orthorhombic HfZrRe2Si2 (hafnium zirconium rhenium silicide) [Amm2] was studied in PBE, where its calculated band-gap energy equals 0.00 eV. BN [F-43m] (at 4.5 GPa) was studied in GW (G0W0 from PBE), where its calculated band-gap energy equals 6.05 eV. As measured, BN (zincblende, F-43m) at ambient pressure has a band gap of 6.4 eV (300 K). rhombohedral Co3NiGe4 (cobalt nickel germanide) [R3] was studied in BLYP, where its calculated band-gap energy equals 0.00 eV. orthorhombic SnMo3Se2Te6 [Imm2] was studied in rVV10, where its calculated band-gap energy equals 0.00 eV. Within PBEsol+D3(BJ), β-trisilicon tetranitride (+3% uniaxial strain along [0001], other dimensions held) is found to have a calculated band-gap energy of 3.43 eV. In the lab, unstrained Si3N4 (amorphous) shows a band gap of 5.0 eV (stoichiometric). Within HSE06, β-silicon(IV) bromide (-0.75% uniaxial strain along [001]) is found to have a calculated band-gap energy of 5.30 eV. Fe2CoNiB2 [Cm] was studied in PBE, where its calculated band-gap energy equals 0.00 eV. tetragonal CaSrHf2O6 (calcium strontium hafnium oxide) [P4/mmm] was studied in LDA, where its calculated band-gap energy equals 3.59 eV.